{"formula": "orthorhombic Ga3 Hf2 Ir3 Mg3 Ti1", "sg": "Imm2", "case": "+2.4% isotropic strain within the (001) plane", "xc": "PET-OMAD-S (machine-learned potential)", "strain energy per atom [meV atom⁻¹]": 4.066, "direction-averaged in-plane stress σ_ip (positive for tension) [GPa]": 1.898}